## Fe₃Pt/GaN (0001̄) interface
r²SCAN with HSE06 band edges results
remark: this method failed its lab check
Schottky barrier height for electrons: 1.34 eV
Schottky barrier height for holes: 1.81 eV

## rhombohedral As (0001) deposited on rhombohedral GaF₃ (0001)
r²SCAN+rVV10 with HSE06 band edges results
remark: this method failed a lab check: a barrier's change between two metals on one substrate
Schottky barrier height for electrons: 0.21 eV

## orthorhombic RuB₂ (001) deposited on orthorhombic PdSe₂ (001)
r²SCAN+rVV10 with HSE06 band edges results
remark: this method failed a lab check: a barrier's change between two metals on one substrate
Schottky barrier height for electrons: 0.17 eV

## Eu/β-Ga₂O₃ (2̄01) interface
r²SCAN with HSE06 band edges results
remark: this method failed its lab check
Schottky barrier height for electrons: -0.19 eV
Schottky barrier height for holes: 4.38 eV

## Y/AlSb (001) interface
r²SCAN with HSE06 band edges results
remark: this method failed a lab check: a barrier's change between two contacts on one III–V crystal; this method failed a lab check: a barrier's change between two nitrides or other such compounds on Si or Ge
Schottky barrier height for electrons: 0.57 eV

## In (101)/SiO₂ (111) (α-cristobalite type) stack
r²SCAN+rVV10 with HSE06 band edges results
Schottky barrier height for electrons: 2.25 eV

## R-3c Ni3C(01-12) on Pnma SnS(100)
r²SCAN+rVV10 with HSE06 band edges results
remark: this method failed a lab check: a barrier's change between two metals on one substrate
Schottky barrier height for electrons: 0.24 eV

## a-Ti₀.₉B₀.₁O₁.₉₅/GaN interface
r²SCAN with hybrid band edges results
remark: a learned potential made the glass; this method failed a lab check: barrier for electrons
conduction band discontinuity (insulator minus the semiconductor): 0.773 eV

## Al (100)/1L Bi₂Te₃ junction
r²SCAN+rVV10 with HSE06 band edges results
remark: this method failed a lab check: a barrier's change between two contacts, against spectra
Schottky barrier height for electrons: -0.817 eV
Schottky barrier height for holes: 1.255 eV

## Fd-3m NdPt2(111) on P-3m1 La2O2S(0001)
r²SCAN+rVV10 with HSE06 band edges results
remark: this method failed a lab check: a barrier's change between two metals on one substrate; 4f levels left out
Schottky barrier height for electrons: 0.91 eV
Schottky barrier height for holes: 3.17 eV

## P63/mmc WB2(0001) on C2/m BiSe2(10-1)
r²SCAN+rVV10 with HSE06 band edges results
remark: this method failed a lab check: a barrier's change between two metals on one substrate
Schottky barrier height for electrons: 0.39 eV
Schottky barrier height for holes: 0.31 eV

## Y (0001)/1L Bi₂Se₃ junction
r²SCAN+rVV10 with HSE06 band edges results
remark: the sheet didn't stay whole; this method failed a lab check: a barrier's change between two contacts, against spectra
Schottky barrier height for electrons: -0.829 eV

## a-Nb₀.₇Ta₀.₃O₂.₅/1L WS₂ interface
r²SCAN with hybrid band edges results
remark: a learned potential made the glass; this method failed its lab check
conduction band discontinuity (insulator minus the semiconductor): -0.072 eV

## amorphous Sr0.7Al0.3O1.15 on 4H-SiC
r²SCAN with hybrid band edges results
remark: a learned potential made the glass; this method failed a lab check: barrier for electrons
conduction band discontinuity (insulator minus the semiconductor): 0.33 eV

## P63/mmc V2AlC(0001) on Fm-3m PbS(100)
r²SCAN+rVV10 with HSE06 band edges results
remark: this method failed a lab check: a barrier's change between two metals on one substrate
Schottky barrier height for electrons: 0.15 eV

## a-Sr₀.₉Ta₀.₁O₁.₁₅/4H-SiC interface
r²SCAN with hybrid band edges results
remark: a learned potential made the glass; this method failed a lab check: barrier for electrons
conduction band discontinuity (insulator minus the semiconductor): -0.235 eV